When Cd1 Rh1 Sc1 Zn3 [R3m] is calculated with AM05 (remark: doubtful: the cell and its end members may not have kept one structure), the energy of mixing from ScRhZn4 and ScRhCd4 in the F-43m structure is 40.21 meV/atom.
When Cd3 Rh1 Sc1 Zn1 [R3m] is calculated with SCAN (remark: doubtful: it includes the strain energy of another functional's geometry), the energy of mixing from ScRhZn4 and ScRhCd4 in the F-43m structure is 35.85 meV/atom.